Calculated properties

r2SCAN+rVV10 with HSE06 band edges gives monoclinic YTaO4(001) covered by cubic ZrMo2(100) (remark: this method failed a lab check: a barrier's change between two metals on one substrate) an electron barrier of 1.30 eV and a hole barrier of 4.33 eV.